Computed values

We ran rev-vdW-DF2 on Al(CH3CH(CH2)CH3)(hfac) adsorbed on Al-terminated θ-CuAl2(001) (hfac: hexafluoroacetylacetonate) and found that its change in work function due to adsorption of one adsorbate per 1.83 nm² is 0.18 eV and its highest harmonic vibrational frequency of the adsorbate is 3091 1/cm.